DFT results

Task: estimate the HSE06 result for ScGaWO6 in P-31c (on the lattice of ScInWO6).
Answer: calculated smallest direct gap 3.822 eV